Calculated properties

Formula & Symmetry & System & Functional & Remark & Result \\
\hline
rhombohedral Ga7Te10 & R32, #155 & Pt_{Te} (site 3 of 5), substitution level 1/20 & DFT (LDA) & doubtful: it includes the strain energy of another functional's geometry & substitution energy 1.03 eV \\
SrPdAl3 & I4mm & (100) surface, 10.8 Å film & r2SCAN+rVV10 & - & work function 3.84 eV \\
Hf2MnIr & P4/mmm & (110) surface, 4.5 Å film & PBEsol+SOC & - & density of states within about 0.2 eV of the Fermi level 1.048 states/eV per atom; largest spin moment on one atom 2.578 μB; largest orbital moment on one atom, in size 0.022 μB \\
Sr3Ga2As4 & C2/c & neutral Ga vacancy, 36-atom cell & DFT (r2SCAN) & - & mean outward shift of the defect site's first shell of neighbours -0.176 Å; largest shift of a host atom 1.029 Å \\